Calculated properties

With rev-vdW-DF2//r2SCAN+rVV10, we obtain for the etch step (*N)3Si(NH2) + HCl(g) → (*N)2SiCl(NH2) + *NH (HCl breaking the Si-N back bond) on β-Si3N4(10-10) with 4.5 × 10¹⁴ NH2/cm² and 4.5 × 10¹⁴ NH/cm² (in-plane cell area of 1.32 nm²) (remark: not checked against measurements; a proton is already shared or passed in the adsorbed state) an adsorption energy before reaction (negative if bound) of -1.47 eV.
Calculations on the etch step (*O)3Si(NH2) + HF(g) → (*O)3SiF + NH3(g) (HF replacing NH2, with a neighbouring group of the surface as the proton's relay) on α-cristobalite SiO2(101) with 4.9 NH2 per nm² (in-plane cell area of 1.63 nm²) with r2SCAN+rVV10 (remark: not checked against measurements; the surface is metastable, as it has a lower form) yield an adsorption energy before reaction (negative if bound) of -0.71 eV, a reaction energy (from the separated reactants to the separated products) of -0.85 eV, a reaction energy (from the separated reactants to the adsorbed products, before desorption) of -1.16 eV and a desorption energy of the gaseous product of 0.31 eV.
With RPBE//r2SCAN+rVV10, we obtain for the etch step (*Si)2(*SiI)SiI + HCl(g) → (*Si)2SiICl + *SiHI (HCl breaking the Si-Si dimer bond) on (2×1)-reconstructed Si(100) surface with each dimer atom capped by a single I (in-plane cell area of 1.18 nm²) (remark: not checked against measurements; includes the strain of a crowded layer) an adsorption energy before reaction (negative if bound) of 0.00 eV and a reaction energy (from the separated reactants to the product) of 2.01 eV.
Calculations on the etch step (*Ge)SiBr3 + HF(g) → *GeH + SiBr3F(g) (HF breaking the last Si-Ge back bond) on Ge(111):H (1 H per top Ge) (in-plane cell area of 1.25 nm²) with r2SCAN+rVV10 (remark: not checked against measurements) yield an adsorption energy before reaction (negative if bound) of -0.24 eV, a reaction energy (from the separated reactants to the separated products) of -0.74 eV, a reaction energy (from the separated reactants to the adsorbed products, before desorption) of -1.01 eV and a desorption energy of the gaseous product of 0.27 eV.
Calculations on the ligand transfer O* + SOF2 → O-SOF* + F*, which hands F to a top Hf atom (originally bonded to 6 O) on clean m-HfO2(-111) (cell area 1.31 nm²) with HSE06-D3(BJ)//r2SCAN+rVV10 (remark: not checked against measurements) yield an adsorption energy before reaction (negative if bound) of -1.02 eV and a reaction energy (from the separated reactants to the product) of -2.70 eV.